Computed values

compound  space group  case  functional  remark  result
4H-SiC  P63mc, no. 186  Ni substitutional on C, 4H phase, k-type C position, uncharged, defect conc. 1E20/cm3  r2SCAN + T-matrix and Boltzmann transport  this method missed its lab check  average phonon-defect scattering rate at 2 THz 2.9 ns⁻¹; average phonon-defect scattering rate at 3 THz 27 ns⁻¹; average phonon-defect scattering rate at 4 THz 400 ns⁻¹; average phonon-defect scattering rate at 6 THz 290 ns⁻¹; average phonon-defect scattering rate at 8 THz 170 ns⁻¹; average phonon-defect scattering rate at 12 THz 150 ns⁻¹
corundum-type Ga2O3  -  vacant O lattice site, with 1 × 10²⁰ cm⁻³ of charge-neutral defects  PBEsol (partly with r2SCAN force constants) + T-matrix and Boltzmann transport  the same calculation in r2SCAN missed its lab check; the change in the bonds probably reaches beyond the atoms calculated; a lower structure may have been missed; this charge state may not be the stable one  average phonon-defect scattering rate at 1.5 THz 120 ns⁻¹; average phonon-defect scattering rate at 2 THz 7.0 ns⁻¹; average phonon-defect scattering rate at 3 THz 40 ns⁻¹; average phonon-defect scattering rate at 4 THz 56 ns⁻¹; average phonon-defect scattering rate at 6 THz 82 ns⁻¹; average phonon-defect scattering rate at 8 THz 96 ns⁻¹
wurtzite AlN  -  P substitutional on Al, q = -2, P relaxed off-site, no electron–phonon scattering, defect density 1e20 cm⁻³  PBEsol (partly with r2SCAN force constants) + T-matrix and Boltzmann transport  the same calculation in r2SCAN missed its lab check on dopants that give free carriers; the defect's scattering is probably a little low  average phonon-defect scattering rate at 2 THz 20 ns⁻¹; average phonon-defect scattering rate at 3 THz 230 ns⁻¹; average phonon-defect scattering rate at 4 THz 62 ns⁻¹; average phonon-defect scattering rate at 6 THz 200 ns⁻¹; average phonon-defect scattering rate at 8 THz 200 ns⁻¹; average phonon-defect scattering rate at 12 THz 160 ns⁻¹